First-principles data

Formula & Symmetry & experiment & Theory & ΔHf [eV per atom] \\
\hline
LaN (lanthanum nitride) & R3m & LaN (Fm-3m): formation enthalpy -72 kcal/mol (298 K) & r2SCAN meta-GGA & -1.53 \\
Sm3TiSb5 & P63/mcm & - & r2SCAN meta-GGA & -1.04 \\